r2SCAN on HSE06 geometries predicts that the vacancy–Zn complex (V_Al–Zn_Al) in α-Al2O3 (space group #167) (charge -1, spin 3/2, about C1 symmetry, nucleus: O with 2 Al at 1.85 to 1.91 Å and 1 Zn at 2.14 Å, 3.12 Å from the atom with the most spin) (remark: the ground state is unsure) has a C_Q(¹⁷O) of -11.8 MHz and a local spin population from Voronoi analysis of 0.682 electrons.
r2SCAN+rVV10 predicts that the band of the Si-O stretch of OH bonded to Si (mixed with the motion of the slab's own bonds; 2 modes per cell) at the reacting site after the step O-H* + Si(nPr)Cl3 → O-SiCl3* + C3H8 on OH-terminated α-cristobalite SiO2(101) with 4.9 single Si-OH groups per nm² (1.6 nm² cell) (remark: such values missed their lab check in r2SCAN+rVV10; the product may have lower forms) has a harmonic vibrational frequency of the band's lowest mode of 953 cm-1, a harmonic vibrational frequency of the band's highest mode of 979 cm-1, a harmonic infrared absorption frequency for surface-normal polarisation of 963 cm-1 and a harmonic wavenumber for an electric field parallel to the surface of 974 cm-1.
r2SCAN meta-GGA gives Si replacing Zr in m-ZrO2 (charge -1, C1 symmetry) an average Si–O bond length over 3 bonds to the defect Si of 1.673 angstrom and a total spin moment m_spin of 1 μB.
rev-vdW-DF2 predicts that Al(N(CH3)2)(MeCp) adsorbed on Al-terminated D023-ZrAl3(110) has a shortest Al–Zr bond length between adsorbate and surface of 2.75 angstrom, a shortest bond from adsorbate Al to surface Al of 2.79 angstrom, a shortest C–Al bond length between adsorbate and surface of 2.44 angstrom, a shortest N–Al bond length between adsorbate and surface of 2.04 angstrom, a max. C-C bond length (adsorbate) of 1.49 angstrom and a longest Al–C bond in the adsorbed species of 2.52 angstrom.
DD-RSH-CAM predicts that a Co interstitial defect in ferroelectric orthorhombic HfO2 (remark: a lower state may be missing; less sure for a partly filled d or f shell; this method missed its lab check) has a (1-/2-) CTL above the VBM of 6.44 eV and a (1-/2-) CTL below the CBM of 0.68 eV.
r2SCAN ΔSCF on r2SCAN+rVV10 geometries gives a surface O atom (bonded to 2 H; accepting an H bond from O, donating 2 H bonds to O; 1.5 Å above the adsorbate-free surface's top heavy atom) beside reacted acetic acid (split into C2H3O2 (on Al) and H (on O)) on AlN(0001) with its top Al layer fully capped by OH and H2O in a 3:1 ratio (coverage 1.00 per nm²) (remark: its lab check passed, but had no case like this; the slab has an unscreened polarization field; the surface is metastable, as it has a lower form; the slab's own field lowers the top's lines by roughly 0.55 eV against the substrate's; other products may be lower) an O 1s BE (vs. E_vac of the adsorbate-free surface, one-point calibration to experiment) of 537.53 eV.
r2SCAN + T-matrix gives B replacing Mg in rock-salt MgO (charge +1, B relaxed off the site) (remark: not checked against measurements; the defect's scattering is probably a little low; a charged defect's resonance can depend on the cell's size) a lowest resonance frequency of phonon scattering from scattering phase shifts, sharp and broad resonances alike of 6.2 THz.
harmonic transition-state theory on RPBE//rev-vdW-DF2 predicts that the Al(C2H5)2Cl* fragmentation step giving Al(C2H5)Cl* + C2H5* on an IrAl(110) slab with an Al/Ir mixed termination has a log10 of the reactive sticking probability at 300 °C of -0.7.
r2SCAN-D4//ωB97X-D3(BJ) gives the product complex of the gas-phase ligand exchange RhCl3 + BBr3 → RhBrCl2 + BBr2Cl (singlet) (remark: not checked against measurements; a ground state's spin is unsure) an enthalpy relative to the separated reactants at 298 K of -111.9 kJ mol⁻¹.
PBEsol ΔSCF on r2SCAN+rVV10 geometries gives a surface Co atom (bonded to 9 Co, and to O of the adsorbate; 0.1 Å above the adsorbate-free surface's top heavy atom) beside the adsorbed product of the step OMe* → H2C=O* + H* (earlier: OMe is adsorbed alone) on bare Co(0001) (coverage 1.19 per nm²) (remark: the product may have lower forms; about the mean of a spin-split line) a Co 2p3/2 core-level shift with respect to the substrate line of -0.12 eV.
r2SCAN+rVV10 predicts that a gain peak (mostly the antisymmetric stretch of H bonded to B and Mo) in the infrared difference spectrum (after less before, reacting groups only, field normal to the surface, 20 cm-1 line width) of the step BH3 → BH2* + H* on adsorbate-free Mo(110) (1.1 nm² cell) (remark: such values missed their lab check in r2SCAN+rVV10; the product may have lower forms) has a vibrational frequency in the harmonic approximation of 1077 cm-1.
r2SCAN+rVV10 gives Pca2_1 ZrO2:Ca with 3.12% Ca on the cation sublattice and 1.56% compensating plus 3.12% uncompensated V_O on the O sublattice (stress-free, one quasi-random Zr31CaO61 cell, uniform polarization reversal through the tetragonal structure) (remark: this method missed its lab check; real films switch at far lower fields) a forward intrinsic coercive field (maximum-slope estimate from the switching path) of 7.0 MV/cm and a backward-switching intrinsic E_c, from the steepest gradient of the energy–polarization path of 5.0 MV/cm.
r2SCAN on HSE06 geometries predicts that the Mn–Mg complex (Mn_Ga–Mg_Ga) in wurtzite GaN (space group #186) (charge 0, spin 3/2, about Cs symmetry, nucleus: Mn with 4 N at 1.81 to 1.94 Å, part of the defect and with the most spin) (remark: not checked against measurements) has a manganese-55 quadrupolar coupling constant of 66.1 MHz.
RPBE+D4 gives Mn in place of Si at the coincidence-lattice heterointerface of C54 TiSi2(001) and a graphene bilayer (one solute atom per 0.59 nm², matched at 1:4 surface cells, rotated by 0.1°, graphene strained by -2.8% and -3.4%, with a the shortest axis and c the longest) (remark: the same calculation in r2SCAN missed its lab check; an idealized interface, with no sites tried inside the graphene; the fracture surfaces are metastable) a free-surface minus interface segregation energy per solute atom (Rice-Wang, negative = embrittling), with the solute on the TiSi2 fracture surface of 0.38 eV.
LAK on r2SCAN geometries gives a Zn atom (bonded to 4 O; 2.09 Å from the defect) at an O vacancy (charge +2; the missing O was bonded to 2 Ga and 2 Zn; nearest metals Zn at 2.1 Å, Ga at 2.2 Å, Ga at 2.5 Å, Zn at 2.6 Å and Zn at 3.1 Å) in amorphous gallium zinc oxide with an atomic Ga:Zn ratio of 1:2 (remark: such values missed their lab check; a learned potential made the glass; includes a lasting rearrangement of the glass; the sign means little, as η is near 1) a ⁶⁷Zn C_Q of -17.3 MHz.
RPBE//rev-vdW-DF2 gives the HCO* → CH* + O* step on a θ-CuAl2(101) slab with mixed Al/Cu termination (remark: the surface itself rearranges) a transition-state energy relative to the adsorbed reactant of 0.27 eV.
optB88-vdW//rev-vdW-DF2 gives HI on Si-precovered (9.8 nm⁻²), Si-terminated NbSi2(10-12) (1.53 nm² cell) (remark: the same calculation in rev-vdW-DF2 missed its lab check on clean surfaces; an adsorbed state may be short-lived; it binds differently on the clean surface) a weakening of adsorption relative to the clean surface (positive if weaker) of -0.01 eV.
optB86b-vdW on r2SCAN geometries gives Mn replacing Al in Al1 Mo3 (space group #223) (rich limits set by the pure elements or spontaneous vacancies, ignoring other compounds) (remark: not checked against measurements) a solution energy of Mn under Mo-rich conditions, relative to bulk Mn of 0.46 eV and a solution energy of Mn under Al-rich conditions, relative to bulk Mn of 1.37 eV.
CCSD(T)//ωB97X-D3(BJ) gives the gas-phase dissociative electron attachment e⁻ + AsMe2(OSiMe3) → AsMe(OSiMe3) + CH3⁻ (remark: not checked against measurements) a thermodynamic energy threshold E_thr at 0 K of 2.68 eV.
PBEsol on HSE06 geometries gives the N–N complex (N_O–N_O) in anatase (TiO2) (charge +1, spin 1/2, about Cs symmetry, nucleus: Ti with 5 O at 1.93 to 2.01 Å and 1 N at 2.05 Å, 2.05 Å from the atom with the most spin) (remark: hardly checked against measurements for such a metal; this charge is never the stable one; much of the isotropic part may be the PAW potential's error; the orbital term is left out, and may be large) an isotropic hyperfine parameter a for ⁴⁷Ti of 8.20 MHz.
r2SCAN+rVV10 gives one Ar atom in silicon-rich hydrogenated amorphous silicon nitride (SiN:H) with 13% H (modelled as Si52N56H16) (at one cell's lowest site, centred 2.47 Å from the nearest atom of the undisturbed glass, closest contact Ar to H 2.62 Å, at rest) (remark: the glass is a bond-switching model) a net Bader charge of the argon atom of -0.03 e, a maximum atomic displacement of the glass of 0.17 angstrom and a strain energy stored in the glass of 0.04 eV.
transition-state theory with Eckart tunneling on r2SCAN-D4//ωB97X-D3(BJ) gives the gas-phase reaction SiF4 + H2O2 → SiF3OOH + HF (remark: the same calculation in ωB97M-V missed its lab check on rates) a log₁₀ of the rate coefficient in cm³ molecule⁻¹ s⁻¹ at 100 °C in the high-pressure limit of -27.8, a log₁₀ of the rate coefficient in cm³ molecule⁻¹ s⁻¹ at 200 °C in the high-pressure limit of -24.8, a log₁₀ of the rate coefficient in cm³ molecule⁻¹ s⁻¹ at 300 °C in the high-pressure limit of -22.8 and a log₁₀ of the rate coefficient in cm³ molecule⁻¹ s⁻¹ at 400 °C in the high-pressure limit of -21.3.
r2SCAN molecular dynamics predicts that one impact of a neutral 25 eV Xe atom on Cl-passivated 2×1 Si(100) surface with each dimer atom capped by a single Cl (incident along the normal, aimed at a point 0.1 Å from the highest Si atom, on a line that passes 0.75 Å from Cl 1.9 Å above the top and 0.10 Å from Si at the top, slab at 0 K, depths below the host's highest atom, negative above it) (remark: one trajectory, not a mean) has a projectile depth d(t = 1.3 fs) of -5.91 angstrom, a projectile depth d(t = 11.6 fs) of -5.29 angstrom, a projectile depth d(t = 22.3 fs) of -4.64 angstrom, a projectile depth d(t = 33.4 fs) of -3.99 angstrom, a projectile depth d(t = 43.4 fs) of -3.49 angstrom and a projectile depth d(t = 46.2 fs) of -3.36 angstrom.
transition-state theory on r2SCAN+rVV10 gives the reaction N-H* + AlBr3 → N-AlBr2* + HBr (first ligand exchange) on β-Si3N4(0001) terminated with 6.0 NH2 and 6.0 NH groups per nm² (1.50 nm² cell) (remark: this method missed its lab check on barriers; a higher saddle may lie on the way; the products lie above the transition state; the saddle may be that of another motion) a base-10 logarithm of the forward reaction rate constant (s⁻¹) from the adsorbed complex at 100 °C of -4.7, a base-10 logarithm of the forward reaction rate constant (s⁻¹) from the adsorbed complex at 200 °C of -0.8, a base-10 logarithm of the forward reaction rate constant (s⁻¹) from the adsorbed complex at 300 °C of 1.7 and a base-10 logarithm of the forward reaction rate constant (s⁻¹) from the adsorbed complex at 400 °C of 3.5.
r2SCAN on r2SCAN+rVV10 geometries predicts that a C atom (bonded to H, 2 C and Ru; C-C 1.49 to 1.50 Å, C-Ru 2.16 Å) of intact adsorbed RuCp2 on adsorbate-free Rh(111) (coverage 1.01 per nm²) (remark: partly dissociated, with a bond stretched by over 18%; at best metastable, as a reacted form is lower) has a net Bader charge of the carbon atom in the ground state of -0.11 e, a q_Bader(C) with the core hole (hole charge included) of -1.06 e and a ΔN_Bader of the adsorbate (core-hole state minus ground state, overestimates charge transfer) of 0.90.
r2SCAN meta-GGA predicts that a Ga atom (bonded to 4 O; 3.88 Å from the defect) at interstitial H (charge +1; as a hydroxyl; nearest metals Ga at 2.2 Å, Zn at 2.4 Å, Zn at 2.4 Å, Zn at 2.5 Å and In at 2.7 Å) in a-InGaZnO4 obtained at a quenching rate of 3 K ps⁻¹ (remark: such values missed their lab check; a learned potential made the glass) has a C_Q (e²qQ/h) of ⁷¹Ga of 11.7 MHz and an asymmetry parameter of the nuclear quadrupole interaction of 0.46.
r2SCAN on r2SCAN+rVV10 geometries predicts that an S atom (bonded to 2 O, and to 2 Ru of the surface) of intact adsorbed SO2 on H-covered Ru(0001) (θ = 1 ML, fcc sites) (coverage 0.99 per nm²) (remark: a bond of the surface opens) has a net Bader charge of the sulfur atom in the ground state of 1.89 e, a q_Bader(S) with the core hole (hole charge included) of 1.37 e and a ΔN_Bader of the adsorbate (core-hole state minus ground state, overestimates charge transfer) of 0.95.
LAK on r2SCAN geometries predicts that an O atom (bonded to 3 Ga at 1.85 to 2.33 Å) in amorphous indium gallium oxide with an atomic In:Ga ratio of 1:2 (defect-free, quenched sample 4) (remark: such values missed their lab check; a learned potential made the glass) has a C_Q(¹⁷O) of 3.90 MHz.
DD-PBE0 on HSE06 geometries gives Mn replacing Si in sinoite (Si2N2O) (charge -1, spin 2, about C1 symmetry, nucleus: Si with 1 O at 1.64 Å and 3 N at 1.68 to 1.74 Å, 3.16 Å from the atom with the most spin) (remark: the isotropic part lacks core polarization) a ²⁹Si Fermi contact term of -4.09 MHz and a ²⁹Si anisotropic HFCC A_aniso (A∥ = A_iso + 2A_aniso) of -0.59 MHz.
optB88-vdW//rev-vdW-DF2 gives the reaction SiCl2F* → SiCl2* + F* on Si/Ti-terminated Ti5Si3(0001) (remark: the same calculation in rev-vdW-DF2 missed its lab check; the program warned about an electronic state; the barrier may be too low, as DFT didn't follow the whole path) a transition-state energy relative to the adsorbed reactant of 0.69 eV.
r2SCAN on HSE06 geometries gives Al on Ga's site next to Mg on Ga's site in β-Ga2O3 (space group C2/m) (charge 0, spin 1/2, on the Ga site with 6 O at a mean 2.00 Å and the Ga site with 6 O at a mean 2.00 Å, about C1 symmetry, nucleus: O with 2 Ga at 1.86 Å and 1 Al at 1.88 Å, 2.65 Å from the atom with the most spin) a C_Q(¹⁷O) of 5.28 MHz and a local spin population from Voronoi analysis of 0.070 electrons.
r2SCAN ΔSCF predicts that a Ga atom (with a share of the trapped electrons; neighbours O at 1.86, 1.91 and 1.96 Å; nearest metal Ga at 2.42 Å; 1.7 Å from the defect) at an O vacancy (charge 0; the missing O was bonded to 3 Ga; nearest metals Ga at 1.7 Å, Ga at 2.2 Å, Ga at 2.2 Å, Ga at 3.4 Å and Ga at 3.5 Å) in amorphous indium gallium oxide with an atomic In:Ga ratio of 1:5 (remark: not checked against measurements; a learned potential made the glass; includes a lasting rearrangement of the glass) has a Ga 2p binding energy relative to the average for gallium in the defect-free film of -0.23 eV.